DFT results

Formula, Method, Remark, 0 K thermochemical threshold energy [eV]
InF2⁻ formation through loss of neutral NH2 in DEA to gaseous InF2(NH2), ωB97M-V//ωB97X-D3(BJ), not checked against measurements, -0.26
gas-phase ion-pair formation e⁻ + ScEtCl2 → ScEtCl⁺ (rearranged) + Cl⁻ + e⁻, B2GP-PLYP-D3(BJ)//ωB97X-D3(BJ), not checked against measurements, 8.08
gas-phase dissociative electron attachment e⁻ + SeH(NMe2) → Se(NMe2)⁻ + H, CCSD(T)//ωB97X-D3(BJ), not checked against measurements, 1.28
TiF2(OH)⁻ formation through loss of neutral OH in DEA to gaseous TiF2(OH)2, r²SCAN-D4//ωB97X-D3(BJ), not checked against measurements, 4.15
the gas-phase dissociative ionization e⁻ + SnF2I → SnF2 + I⁺ + 2 e⁻, r²SCAN-D4//ωB97X-D3(BJ), not checked against measurements, 11.13
GeF(NH2)2⁺ + NH2⁻ channel in the electron-impact ion-pair dissociation of gas-phase GeF(NH2)3, PBE0-D3(BJ)//ωB97X-D3(BJ), not checked against measurements, 10.24
the gas-phase dissociative electron attachment e⁻ + SnH3(SMe) → SnH3⁻ + SMe, B2GP-PLYP-D3(BJ)//ωB97X-D3(BJ), not checked against measurements, 1.09
the gas-phase dissociative electron attachment e⁻ + GeH(NMe2)2 → GeH(NMe2)⁻ + NMe2, PBE0-D3(BJ)//ωB97X-D3(BJ), not checked against measurements, 0.95